DFT results

Sc6Ru5Sn (space group Immm) by DFT-r2SCAN -> Sn 5p electron count per atom (filled states) 3.1, band center ε_5p − E_F of occupied Sn states -3.05 eV
Cs2AgNbS4 (space group Fddd) by r²SCAN+rVV10 shifted to the HSE06 gap -> n_a(589 nm) 2.33, refractive index along the b axis at 589 nm 2.23, refractive index along the c axis at 589 nm 2.20
NbSiAs (space group P4/nmm) by DFT-r2SCAN -> plasma frequency 2.13 eV, root mean square (RMS) electron velocity on the Fermi surface 4.13 ×10⁵ m/s, ρλ 49.5 ×10⁻¹⁶ Ω m², smallest principal plasma frequency 1.99 eV, maximum plasma frequency 2.19 eV, resistivity scaling figure of merit ρλ for the best axis 46.2 ×10⁻¹⁶ Ω m²
Ba4Sr2Y3Sb3O18 (space group P1) by DFT-r2SCAN -> hole mass m_h at 6 degrees from [1−10] 2.1 mₑ, m_h* (7° from c*) 2.9 mₑ, hole mass m_h at 2 degrees from [110] 4.3 mₑ
UHBr2 (space group R3m) by r²SCAN+rVV10 -> volume per atom 24.0 Å³ per atom
SrCaGa2Si2 (space group P63/mmc) by DFT-r2SCAN -> real part of the dielectric constant at a wavelength of 633 nm 13, imaginary part of the relative permittivity at 633 nm 10
Ba2Pt2Au (space group C2/c) by DFT-r2SCAN -> N(E_F) including spin-orbit coupling 0.30 per eV per atom
RbYFeBr6 (space group C2) by r²SCAN+U+rVV10 -> d_NN(Fe–Br) 2.64 Å, d_NN(Y–Br) 2.78 Å, d_NN(Rb–Br) 3.36 Å